Calculated properties

Compound  System  Functional  Remark  +6/0 trap level above the valence band edge of amorphous In2O3 [eV]
near-interface N_O plus H in an a-HfO2/a-In2O3 stack  within non-crystalline In2O3, 2.3 Å from interface no. 1  TASK  one site in one model; the glass itself may hold the carrier; the passivant doesn't stay bonded at the defect; includes a wider rearrangement of the stack; its depth differs with its charge; the same calculation in HSE06 missed its lab check  1.04